| compound | system | functional | remark | d_TS(Hf–O) of the bond cleaved in the reaction [Å] | lower bound for the imaginary normal-mode frequency of the first-order saddle point [cm^-1] | ΔE_ZPE of the transition state with respect to the isolated reactants [eV] |
|---|---|---|---|---|---|---|
| amorphous HfO₂ with 6.7 OH/nm² | reaction OH* + BuSH → SBu* + H2O (BuSH = butanethiol), in-plane cell area 1.19 nm² | r2SCAN+rVV10 | one patch of a glass that a learned potential made | 2.22 | 748 | -0.04 |